Simulation summary

We ran HSEsol on a (11-20)-oriented surface of ZnSe (R3m) (thickness t = 9.9 Å) and found that its EA is 3.59 eV. As measured, ZnSe (cubic, F-43m) has an electron affinity of 4.09 eV. When the point defect Fe_In (site 5 of 6) in ordered InP0.625As0.375 (Cm) (sublattice concentration 1/16) is calculated with r2SCAN meta-GGA, the substitution energy is 1.41 eV. We ran r2SCAN meta-GGA on IrRh4 (R-3m) and found that its a-axis length is 2.693 angstrom and its unit-cell parameter c is 32.99 angstrom. When a neutral Si vacancy (site 2 of 3) in GeSi5 (P2/c) (48-atom cell, Ge-rich) is calculated with BEEF-vdW (remark: doubtful: it includes the strain energy of another functional's geometry), the E_form is 3.40 eV.